First-principles data

Mn5Ga2Pb (space group I-4m2) | GGA-PBEsol (remark: not the ground state) | magnetization M: 0.00 μB/atom
FePd2Cu (space group I4/mmm), parallel spin alignment | rMGGAC | magnetization M: 0.98 μB/atom
Hf2MnCo3 (space group P63/mmc) | r²SCAN (remark: not the ground state) | magnetization M: 0.83 μB/atom
IrCo3Ni (space group Imm2) | r2SCAN+SOC | magnetization M: 0.00 μB/atom